Simulation summary

With r2SCAN ΔSCF, we obtain for Au in an interstitial position in alpha-quartz O2Si (P3221, No. 154) (charge +1, atom: Au with 2 O at 2.07 Å, part of the defect) (remark: such values missed their lab check, which had only other elements; the frozen core may make Au's shifts too large) a core-level Au 4f binding-energy shift (relative to Au on Si's site at charge -3) of 5.35 eV, an initial-state part of the Au 4f shift (relative to Au on Si's site at charge -3) of 4.95 eV and a final-state (screening) part of the Au 4f shift (relative to Au on Si's site at charge -3) of 0.40 eV.